Computed values

| Formula | Symmetry | Case | Functional | Result |
|---|---|---|---|---|
| Co2AlSi | Fm-3m | -0.8% isotropic strain within the (110) plane | MACE-MPA-0 (machine-learned potential) | E(ε) − E(0) 1.922 meV per atom; ⟨σ_∥⟩ (tension positive) -3.644 GPa |
| LiAlS2 | I-42d | - | optB88-vdW | volume 20 Å3/atom |